Calculated properties

| Formula | System | Functional | Remark | Result |
|---|---|---|---|---|
| β-Si3N4(0001) with NH2 at 6.0 × 10¹⁴ cm⁻² and NH at 6.0 × 10¹⁴ cm⁻² | reaction N-H* + Ga(NMe2)3 → N-Ga(NMe2)2* + HNMe2 (first ligand exchange), A_cell = 1.50 nm² | RPBE//r2SCAN+rVV10 | not checked against measurements | adsorption energy prior to reaction (negative values indicate binding) 0.49 eV; energy of the separated products relative to the separated reactants 0.12 eV; ΔE_rxn (separated reactants → separated products, best site found) 0.28 eV; energy of reaction with all products still adsorbed, relative to the isolated reactants 0.09 eV; energy of desorption of the volatile reaction product 0.02 eV |
| OH-terminated α-cristobalite SiO2(101) with 4.9 OH nm⁻² as single silanols | reaction O-Al(OMe)2* + H2O → O-Al(OH)(OMe)* + MeOH (co-reactant's ligand exchange; following O-H* + Al(OMe)3 → O-Al(OMe)2* + MeOH; the grafted Al is bonded to one O and one OH of the surface), A_cell = 1.63 nm² | r2SCAN+rVV10 | not checked against measurements | adsorption energy prior to reaction (negative values indicate binding) -1.08 eV; energy of the separated products relative to the separated reactants 1.12 eV; ΔE_rxn (separated reactants → separated products, best site found) -0.03 eV; energy of reaction with all products still adsorbed, relative to the isolated reactants -0.82 eV; energy of desorption of the volatile reaction product 1.94 eV |
| Si0.5Ge0.5(100) with OH-terminated Si and H-terminated Ge on every dimer, on alternate sides of the row | reaction O-H* + WF6 → O-WF5* + HF (first ligand exchange), in-plane supercell area 1.22 nm² | HSE06-D3(BJ)//r2SCAN+rVV10 | not checked against measurements; one random arrangement of the alloy | adsorption energy prior to reaction, negative for binding -0.56 eV; overall reaction energy, from separated reactants to separated products -0.80 eV; E(adsorbed products) − E(separated reactants), before desorption -1.23 eV; desorption energy of the volatile product 0.43 eV |
| clean β-Ga2O3(010) | ligand transfer O* + COF2 → O-COF* + F*, which hands F to a top Ga atom (originally bonded to 3 O), 1.37 nm² slab cell | HSE06-D3(BJ)//r2SCAN+rVV10 | not checked against measurements; the surface is metastable, as it has a lower form | pre-reaction adsorption energy, negative for a bound state -0.71 eV; reaction energy from the separated reactants to the product -3.57 eV |
| Ge(001)-(2×1)-Cl surface | reaction AsH3(g) + Cl* → AsH2* + HCl(g) (exchange with a surface group; the two bonds swap partners) at a surface Ge atom, in-plane supercell area 2.56 nm² | HSE06-D3(BJ)//r2SCAN+rVV10 | not checked against measurements | adsorption energy prior to reaction, negative for binding -0.20 eV; overall reaction energy, from separated reactants to separated products -0.22 eV; E(adsorbed products) − E(separated reactants), before desorption -0.30 eV; desorption energy of the volatile product 0.08 eV |
| otherwise uncovered (11-20) surface of InN | reaction H2O(g) + CH3* → OH* + CH4(g) (exchange with a surface group; the molecule's H atom bonds to the surface group's C atom, and the rest of the molecule stays on the surface) at a surface In atom, with an H-terminated N neighbour, 1.40 nm² supercell | rev-vdW-DF2//r2SCAN+rVV10 | not checked against measurements | adsorption energy prior to reaction, negative for binding -1.24 eV; overall reaction energy, from separated reactants to separated products -0.20 eV |
| uncovered GaN(10-10) surface | reaction NH3 → NH2* + H* (dissociative adsorption), in-plane supercell area 0.99 nm² | HSE06-D3(BJ)//r2SCAN+rVV10 | not checked against measurements | adsorption energy prior to reaction, negative for binding -1.62 eV; reaction energy relative to the separated reactants -1.69 eV; ΔE_rxn from the separated reactants to the product, at the most favourable site found -2.11 eV |
| Si(100)-(2×1), with one H on each dimer atom | reaction Si-H* + Ni(iPr-amd)2 → Si-Ni(iPr-amd)* + HiPr-amd (ligand exchange on a hydrogen-ended surface; iPr-amd = N,N'-diisopropylacetamidinato), 1.18 nm² cell | rev-vdW-DF2//r2SCAN+rVV10 | not checked against measurements | adsorption energy prior to reaction, negative for binding -1.62 eV; overall reaction energy, from separated reactants to separated products -1.07 eV; reaction energy ΔE, separated reactants → separated products, at the most favorable site found -1.21 eV; E(adsorbed products) − E(separated reactants), before desorption -1.31 eV; desorption energy of the volatile product 0.24 eV |
| β-ZrF4(100) bearing one additional ZrF4 unit | ligand transfer F* + B(CH3)3 → CH3* + BF(CH3)2, which hands CH3 to the added Zr atom (originally bonded to 6 F), 1.54 nm² slab cell | RPBE//r2SCAN+rVV10 | not checked against measurements | pre-reaction adsorption energy, negative for a bound state 0.31 eV; net reaction energy including product desorption, relative to the separated reactants 0.90 eV; energy of the adsorbed products relative to the separated reactants, before desorption 0.93 eV; energy to desorb the gaseous product -0.03 eV |
| clean (110) GaP | reaction SbH3(g) → SbH2* + H* (dissociative adsorption; SbH2 goes to the Ga atom and H to the P atom) at two bonded surface atoms (bare Ga and bare P), A_cell = 1.25 nm² | HSE06-D3(BJ)//r2SCAN+rVV10 | not checked against measurements | adsorption energy prior to reaction (negative values indicate binding) -0.95 eV; reaction energy relative to the separated reactants -1.36 eV |
| hydrogen-terminated diamond(111), one H atom per top C | etch step (*C)3CH + I(g) → (*C)3C• + HI(g) (I• taking H), 0.88 nm² slab cell | rev-vdW-DF2//r2SCAN+rVV10 | not checked against measurements; the gas has taken charge in one state, which semilocal DFT tends to put too low; without the halogen atom's spin-orbit coupling | pre-reaction adsorption energy, negative for a bound state -0.81 eV |
| surface-fluorinated α-Al2O3(0001), 10.2 F nm⁻² | ligand transfer F* + SiCl(CH3)3 → Cl* + SiF(CH3)3, which hands Cl to a top Al atom (originally bonded to 2 O and 2 F), 1.37 nm² slab cell | ωB97M-V//r2SCAN+rVV10 | not checked against measurements; the starting site has a lower form | pre-reaction adsorption energy, negative for a bound state -0.86 eV; net reaction energy including product desorption, relative to the separated reactants -0.21 eV; energy of the adsorbed products relative to the separated reactants, before desorption -1.15 eV; energy to desorb the gaseous product 0.94 eV |
| adsorbate-free hexagonal La2O3(0001) surface | etch step HBr(g) → Br (on 2 La) + H (on 1 O), with the surface's La-O formed (HBr splitting its H-Br bond, starting over La and O), 1.20 nm² slab cell | HSE06-D3(BJ)//r2SCAN+rVV10 | not checked against measurements | pre-reaction adsorption energy, negative for a bound state -0.39 eV; reaction energy from the separated reactants to the product -2.33 eV |
| LaF3(0001) | ligand transfer F* + Zn(CH3)2 → CH3* + ZnF(CH3), which hands CH3 to a top La atom (originally bonded to 9 F), 1.33 nm² cell | HSE06-D3(BJ)//r2SCAN+rVV10 | not checked against measurements | pre-reaction adsorption energy, negative for a bound state -0.74 eV; energy of the adsorbed products relative to the separated reactants, before desorption 0.86 eV |